Q: What does r²SCAN give for NaSO₄ (P-1)?
A: The calculated smallest direct gap is 4.412 eV.

Q: What does sX-LDA give for Bi2Sb2Te3S3 (Pm)?
A: The calculated smallest direct gap is 0.337 eV.